DFT results

At the DFT (PBEsol) level, a neutral Ir vacancy in hexagonal BaIr [P6_3/mmc, hexagonal] (32-atom host supercell) (remark: doubtful) shows a density of states within about 0.4 eV of the Fermi level of 0.695 states/eV per atom. At the WC level, cubic ScZr3S [Pm-3m, cubic] shows a density of states within about 0.4 eV of the Fermi level of 0.954 states/eV per atom. According to optB86b-vdW, neutral interstitial Os in tetragonal YOs2Si2 [I4/mmm, tetragonal] (25-atom host supercell) has a density of states within about 0.4 eV of the Fermi level of 0.530 states/eV per atom. At the optB88-vdW level, a substitutional Mn impurity at the Cu site (site 3 of 3) in monoclinic Pt6Cu5Al [C2/m, monoclinic] (substituted fraction x = 1/15) shows a density of states within about 0.4 eV of the Fermi level of 0.543 states/eV per atom, a spin polarisation near the Fermi level of 4.83 %, a net spin moment of the cell of 4.224 μB and a largest spin moment on one atom of 3.482 μB. At the DFT (PBEsol) level, a neutral Pt vacancy in tetragonal CaPt4Si2 [P4_2/mnm, tetragonal] (28-atom host supercell) shows a density of states within about 0.4 eV of the Fermi level of 0.398 states/eV per atom. At the DFT (PBEsol) level, trigonal Hf6Ga2N [P-3m1, trigonal] shows a density of states within about 0.4 eV of the Fermi level of 0.808 states/eV per atom, an elastic constant C11 of 160.0 GPa, an elastic constant C12 of 156.3 GPa, an elastic constant C13 of 80.20 GPa, an elastic constant C33 of 241.0 GPa and an elastic constant C44 of 55.69 GPa. At the r2SCAN meta-GGA level, a substitutional Ta impurity at the W site in cubic ScWF6 [Fm-3m, cubic] (substituted fraction x = 1/4) (remark: doubtful: a missing or small moment may come from starting with too little spin, or none) shows a density of states within about 0.4 eV of the Fermi level of 0.912 states/eV per atom. At the r2SCAN meta-GGA level, tetragonal CaMgCu [P4/nmm, tetragonal] shows a density of states within about 0.4 eV of the Fermi level of 0.551 states/eV per atom. According to DFT (PBEsol), a substitutional Mn impurity at the Mg site in monoclinic Ca2MgNi2 [C2/m, monoclinic] (substituted fraction x = 1/7) has a density of states within about 0.4 eV of the Fermi level of 0.521 states/eV per atom, a spin polarisation near the Fermi level of -2.47 %, a net spin moment of the cell of 4.441 μB and a largest spin moment on one atom of 3.532 μB. According to DFT (PBEsol), a substitutional Ge impurity at the O site (3-fold site) in orthorhombic CaCu2O3 [Pmmn, orthorhombic] (substituted fraction x = 1/24) has a density of states within about 0.4 eV of the Fermi level of 0.291 states/eV per atom. According to HSEsol, a neutral Cu vacancy in tetragonal Ca5Cu2Cd [I4/mcm, tetragonal] (32-atom host supercell) has a density of states within about 0.4 eV of the Fermi level of 0.598 states/eV per atom. According to GAM, a substitutional N impurity at the S site in famatinite Cu3SbS4 [I-42m, tetragonal] (N doping level: 25%) has a density of states within about 0.4 eV of the Fermi level of 0.532 states/eV per atom. At the DFT (PBEsol) level, a substitutional Sc impurity at the Zr site in tetragonal Zr2IrCo [P4/mmm, tetragonal] (substituted fraction x = 1/16) (remark: not the ground state) shows a density of states within about 0.4 eV of the Fermi level of 0.882 states/eV per atom, a spin polarisation near the Fermi level of -0.76 %, a net spin moment of the cell of 9.65 μB and a largest spin moment on one atom of 1.192 μB. At the DFT (PBEsol) level, tetragonal CaMgAg5 [I-4m2, tetragonal] shows a density of states within about 0.4 eV of the Fermi level of 0.370 states/eV per atom. According to r2SCAN meta-GGA, a substitutional Ta impurity at the Ti site in rhombohedral TiNiAl5 [R3m, rhombohedral] (substituted fraction x = 1/4) has a density of states within about 0.4 eV of the Fermi level of 0.469 states/eV per atom. According to AM05, cubic CrRh3 [Pm-3m, cubic] has a density of states within about 0.4 eV of the Fermi level of 1.084 states/eV per atom, a spin polarisation near the Fermi level of 32.36 % and a largest spin moment on one atom of 1.853 μB. At the HSE06+D3(BJ) level, trigonal HfSTe [P-3m1, trigonal] (remark: doubtful) shows a density of states within about 0.4 eV of the Fermi level of 0.183 states/eV per atom. According to r²SCAN+D3(BJ)-ATM+SOC, Cd substituting for Ga (16-fold site) in Y7Ga3N2 [P2/m] (1 in 6) has a density of states within about 0.4 eV of the Fermi level of 0.473 states/eV per atom. At the r2SCAN meta-GGA level, orthorhombic Ti7VSi8 [Pmmm, orthorhombic] shows a density of states within about 0.4 eV of the Fermi level of 0.569 states/eV per atom. According to DFT (PBEsol), orthorhombic HfNb2TiO8 [Imm2, orthorhombic] has a density of states within about 0.4 eV of the Fermi level of 0.558 states/eV per atom. According to DFT (PBEsol), Te substituting for Ir in Ba2IrO4 [I4/mmm] (1 in 5) has a density of states within about 0.4 eV of the Fermi level of 0.371 states/eV per atom. At the GAM level, a neutral Y antisite on the Co site in orthorhombic Mg3Y2Co2 [Cmmm, orthorhombic] (35-atom host supercell) shows a density of states within about 0.4 eV of the Fermi level of 0.821 states/eV per atom, a spin polarisation near the Fermi level of -19.73 %, a net spin moment of the cell of 6.523 μB and a largest spin moment on one atom of 1.381 μB. According to r²SCAN+SOC, Cu substituting for Al in Ni3ZnAl2 [P4/mmm] (1 in 8) has a density of states within about 0.4 eV of the Fermi level of 0.510 states/eV per atom. According to DFT (PBEsol), orthorhombic Y3GaO [Cmcm, orthorhombic] has a density of states within about 0.4 eV of the Fermi level of 0.738 states/eV per atom. According to HSE06 hybrid DFT, Sc2SbO2 [I4/mmm] has a density of states within about 0.4 eV of the Fermi level of 0.105 states/eV per atom. At the HISS level, a neutral La-on-Nb antisite in LaNb2Al4 [I4/mmm] (28-atom cell) shows a density of states within about 0.4 eV of the Fermi level of 0.444 states/eV per atom. At the DFT (PBEsol) level, a substitutional Y impurity at the Gd site in trigonal GdAl2Si2 [P-3m1, trigonal] (substituted fraction x = 1/6) shows a density of states within about 0.4 eV of the Fermi level of 0.638 states/eV per atom, a spin polarisation near the Fermi level of -50.17 %, a net spin moment of the cell of 34.93 μB and a largest spin moment on one atom of 6.963 μB. At the r2SCAN meta-GGA level, orthorhombic MgCd2Sc3Ta3 [Fmm2, orthorhombic] (remark: doubtful: the average over energy may be far from the value at the Fermi level itself, and can even change the other way) shows a density of states within about 0.4 eV of the Fermi level of 0.603 states/eV per atom. At the PBEsol+SOC level, monoclinic EuSeS [Cm, monoclinic] shows a density of states within about 0.4 eV of the Fermi level of 1.500 states/eV per atom, a largest spin moment on one atom of 6.225 μB and a largest orbital moment on one atom, in size of 0.642 μB. At the r²SCAN+SOC level, a substitutional Ta impurity at the Ti site in trigonal Ti2Ni3Si4 [P-3m1, trigonal] (substituted fraction x = 1/8) shows a density of states within about 0.4 eV of the Fermi level of 0.373 states/eV per atom. At the DFT (PBEsol) level, a neutral Fe-on-Nb antisite (next to 4 Fe and 4 Mn) in Nb4Mn3Fe [Pmmm] (32-atom cell) shows a density of states within about 0.4 eV of the Fermi level of 0.681 states/eV per atom, a spin polarisation near the Fermi level of 12.07 %, a net spin moment of the cell of 6.143 μB and a largest spin moment on one atom of 2.813 μB. According to OFR2, a substitutional Sn impurity at the Zr site in cubic Sr2ZrAlO6 [Fm-3m, cubic] (substituted fraction x = 1/4) has a density of states within about 0.4 eV of the Fermi level of 0.486 states/eV per atom.